According to HISS+SOC, Mo5Sc (P4/mmm) has a density of states N(E) averaged over approximately EF ± 0.2 eV of 0.616 states/eV per atom.
According to r2SCAN meta-GGA, C2TaZr (Pmmn) (using the TaNbC2 cell parameters) has a density of states N(E) averaged over approximately EF ± 0.2 eV of 0.246 states/eV per atom.